Simulation summary

## bare Cu2O(111), intact adsorbed acetic acid, coverage 0.81 per nm²
r²SCAN on r²SCAN+rVV10 geometries results
remark: another termination may be more stable; the surface is metastable, as it has a lower form; includes a rearrangement of the slab
change in vacuum level on adsorption (after minus before): -0.82 eV